Simulation summary

When CaZnRuSi2 (I-4m2) is calculated with MACE-MPA-0 (machine-learned potential), the cell volume per atom is 17 Å3/atom. We ran rev-vdW-DF2 on BiAuTe$_{2}$ (R-3m) (with the lattice vectors of InBiTe$_{2}$) (remark: without LO-TO splitting) and found that its ω$_{max}$(Γ) is 82 1/cm. We ran PET-OMAD-S (machine-learned potential) on GaLa$_{3}$O (Pm-3m) (remark: without LO-TO splitting) and found that its ω$_{max}$(Γ) is 322 1/cm. When GaFe$_{3}$Si$_{2}$ (P6/mmm) ((0001)-plane biaxial strain: +1.6%, cell clamped out of plane) is calculated with AM05, the density of electronic states g(E) within roughly 0.4 eV on either side of the Fermi level is 0.575 states/eV per atom and the largest atomic spin magnetic moment is 1.568 μB. We ran HSE06 on Ag$_{2}$Cu$_{3}$Ni (P-3m1) (uniaxial strain ∥ [0001]: +2%) and found that its density of electronic states g(E) within roughly 0.2 eV on either side of the Fermi level is 0.326 states/eV per atom, its strain energy per atom is 2.846 meV atom⁻¹ and its uniaxial stress (tension positive) is 3.157 GPa. We ran r2SCAN+D3(BJ) on PSCl (P3m1) (remark: without LO-TO splitting) and found that its ω$_{max}$(Γ) is 443 1/cm. When Ag2ZnPbS4 (I-4) is calculated with PBEsol (remark: without LO-TO splitting), the ω$_{max}$(Γ) is 293 1/cm. When Zn$_{2}$Pt$_{2}$IrNiTa$_{2}$ (C222) ((001)-plane biaxial strain: +1.6%, cell clamped out of plane) is calculated with r2SCAN, the average nearest-neighbour interatomic distance is 2.726 Å, the shortest Pt–neighbor distance in the first coordination shell is 2.717 Å and the longest Pt bond length in the first coordination shell is 2.857 Å. We ran r2SCAN on Ni$_{2}$S (Cmcm) and found that its density of electronic states g(E) within roughly 0.2 eV on either side of the Fermi level is 0.911 states/eV per atom. When Cu$_{2}$BaO$_{3}$ (Cmmm) is calculated with PBEsol, the theoretical band gap E$_{g}$ is 0.0 eV. We ran r2SCAN on In$_{3}$As$_{2}$Sb (P6$_{3}$mc) and found that its cell volume per atom is 31 Å3/atom. When Al$_{2}$InP$_{2}$As (I-4m2) is calculated with GFN1-xTB (tight binding) (remark: without LO-TO splitting), the ω$_{max}$(Γ) is 389 1/cm. When PtTiSi (F-43m) is calculated with PBEsol, the minimum optical phonon frequency ω$_{min}$ at the Γ point (imaginary modes negative) is 258.4 1/cm, the isotropic average of the lattice thermal conductivity tensor at 300 K is 31.42 W/mK and the average lattice thermal conductivity of the isotopically pure crystal at 300 K is 32.91 W/mK. We ran PBEsol on NiPtTi$_{2}$Ge$_{2}$ (P-4m2) and found that its orientationally averaged effective hole mass (harmonic average) is 0.725 m_0, its G$_{VRH}$ is 75.56 GPa, its VRH Young's modulus is 196.3 GPa, its C$_{11}$ is 266.1 GPa and its C$_{12}$ is 85.22 GPa. When LaAs$_{2}$P (Pm) is calculated with MS2 (remark: doubtful: it includes the strain energy of another functional's geometry), the formation enthalpy is -0.8 eV per atom. We ran RS-DDH on CsSbCl6 (R-3) (+1.2% biaxial strain in the (0001) plane) and found that its theoretical band gap E$_{g}$ is 4.8 eV.